Simulation summary

RPBE//r²SCAN+rVV10 predicts that the reaction O-Pd(acac)* + N2H4 → O-Pd(NHNH2)* + Hacac (co-reactant's ligand exchange; following O-H* + Pd(acac)2 → O-Pd(acac)* + Hacac; the grafted Pd is bonded to one O and one OH of the surface) on SiO2(101) (α-cristobalite, 4.9 single silanols/nm²) (1.63 nm² surface cell) (remark: not checked against measurements; includes a rearrangement of the surface) has a reactant adsorption energy (negative if bound) of -1.14 eV.